Si2GeO6 (C222, No. 21) by PBE (remark: doubtful: the cell and its end members may not have kept one structure) => energy of mixing from SiO2 and GeO2 in the P6222 structure 4.022 meV/atom